C₁₀H₂₂Cl₂CuN₂O₈S₂ (space group P-1, triclinic) by r2SCAN+rVV10 shifted to the HSE06 gap → long-wavelength index of refraction 1.70, electronic part of the relative permittivity (εel) 2.87, refractive index at a wavelength of 589 nm 1.72, optical anisotropy Δn in the long-wavelength limit 0.085, birefringence (λ = 589 nm) 0.104, νd 33
Ce₂LaLi₃S₆ (space group C2/m, monoclinic) by r2SCAN shifted to the HSE06 gap → long-wavelength index of refraction 2.16, electronic part of the relative permittivity (εel) 4.69, refractive index at a wavelength of 589 nm 2.24, optical anisotropy Δn in the long-wavelength limit 0.100, birefringence (λ = 589 nm) 0.119, energy at which direct absorption first reaches 1 per micrometre 2.74 eV
WSiO₅ (space group C2/c, monoclinic) by r2SCAN shifted to the HSE06 gap → long-wavelength index of refraction 2.08, electronic part of the relative permittivity (εel) 4.33, refractive index at a wavelength of 589 nm 2.16, optical anisotropy Δn in the long-wavelength limit 0.158, birefringence (λ = 589 nm) 0.186, νd 18
Ho₂SiO₄Se (space group Pbcm, orthorhombic) by r2SCAN shifted to the HSE06 gap → long-wavelength index of refraction 2.16, electronic part of the relative permittivity (εel) 4.68, refractive index at a wavelength of 589 nm 2.24, optical anisotropy Δn in the long-wavelength limit 0.037, birefringence (λ = 589 nm) 0.041, νd 21
NpRbN₂ (space group C2/m, monoclinic) by r2SCAN shifted to the HSE06 gap → long-wavelength index of refraction 2.31, electronic part of the relative permittivity (εel) 5.36, refractive index at a wavelength of 589 nm 2.58, optical anisotropy Δn in the long-wavelength limit 0.655, birefringence (λ = 589 nm) 1.002, energy at which direct absorption first reaches 1 per micrometre 2.13 eV
HoCs₃Sb₂ (space group Ibam, orthorhombic) by r2SCAN+rVV10 shifted to the HSE06 gap → long-wavelength index of refraction 2.44, electronic part of the relative permittivity (εel) 5.97, refractive index at a wavelength of 589 nm 3.11, optical anisotropy Δn in the long-wavelength limit 0.095, birefringence (λ = 589 nm) 0.134, energy at which direct absorption first reaches 1 per micrometre 1.78 eV
Al₂K₂As₂O₇ (space group P-3m1, trigonal) by r2SCAN shifted to the HSE06 gap → long-wavelength index of refraction 1.66, electronic part of the relative permittivity (εel) 2.77, refractive index at a wavelength of 589 nm 1.69, optical anisotropy Δn in the long-wavelength limit 0.052, birefringence (λ = 589 nm) 0.058, νd 39
ordered W₀.₅Mo₀.₅O₃ (space group R3m, rhombohedral) by r2SCAN shifted to the HSE06 gap → long-wavelength index of refraction 2.28, electronic part of the relative permittivity (εel) 5.18, refractive index at a wavelength of 589 nm 2.38, optical anisotropy Δn in the long-wavelength limit 0.241, birefringence (λ = 589 nm) 0.276, νd 16
Ac₂YCs₃S₆ (space group C2/m, monoclinic) by r2SCAN+rVV10 shifted to the HSE06 gap → long-wavelength index of refraction 2.10, electronic part of the relative permittivity (εel) 4.40, refractive index at a wavelength of 589 nm 2.19, optical anisotropy Δn in the long-wavelength limit 0.059, birefringence (λ = 589 nm) 0.073, νd 17
ThPbCs₂S₄ (space group P2/m, monoclinic) by r2SCAN+rVV10 shifted to the HSE06 gap → long-wavelength index of refraction 2.33, electronic part of the relative permittivity (εel) 5.42, refractive index at a wavelength of 589 nm 2.47, optical anisotropy Δn in the long-wavelength limit 0.162, birefringence (λ = 589 nm) 0.215, energy at which direct absorption first reaches 1 per micrometre 3.33 eV
FrCl₃ (space group Pnma, orthorhombic) by r2SCAN+rVV10 shifted to the HSE06 gap → long-wavelength index of refraction 1.89, electronic part of the relative permittivity (εel) 3.58, refractive index at a wavelength of 589 nm 1.98, optical anisotropy Δn in the long-wavelength limit 0.455, birefringence (λ = 589 nm) 0.553, νd 14
Ge2SiSe6 (space group C2/c) by r2SCAN+rVV10 shifted to the HSE06 gap → long-wavelength index of refraction 2.66, electronic part of the relative permittivity (εel) 7.07, refractive index at a wavelength of 589 nm 3.00, optical anisotropy Δn in the long-wavelength limit 0.130, birefringence (λ = 589 nm) 0.196, energy at which direct absorption first reaches 1 per micrometre 2.26 eV
Th₂BeBaN₄ (space group Cmcm, orthorhombic) by r2SCAN shifted to the HSE06 gap → long-wavelength index of refraction 2.53, electronic part of the relative permittivity (εel) 6.39, refractive index at a wavelength of 589 nm 2.70, optical anisotropy Δn in the long-wavelength limit 0.061, birefringence (λ = 589 nm) 0.122, energy at which direct absorption first reaches 1 per micrometre 2.51 eV
ordered Mg₀.₅Hg₀.₂₅Cd₀.₂₅Se (space group I-42m, tetragonal) by r2SCAN+rVV10 shifted to the HSE06 gap → long-wavelength index of refraction 2.39, electronic part of the relative permittivity (εel) 5.73, refractive index at a wavelength of 589 nm 2.71, optical anisotropy Δn in the long-wavelength limit 0.006, birefringence (λ = 589 nm) 0.035, energy at which direct absorption first reaches 1 per micrometre 2.01 eV
Cr(BF4)F (space group C2/c) by r2SCAN+U shifted to the HSE06 gap → long-wavelength index of refraction 1.37, electronic part of the relative permittivity (εel) 1.87, refractive index at a wavelength of 589 nm 1.37, optical anisotropy Δn in the long-wavelength limit 0.044, birefringence (λ = 589 nm) 0.048, νd 83
RbLi2(NH2)3 (space group Cmcm) by r2SCAN+rVV10 shifted to the HSE06 gap → long-wavelength index of refraction 1.62, electronic part of the relative permittivity (εel) 2.63, refractive index at a wavelength of 589 nm 1.65, optical anisotropy Δn in the long-wavelength limit 0.059, birefringence (λ = 589 nm) 0.086, νd 29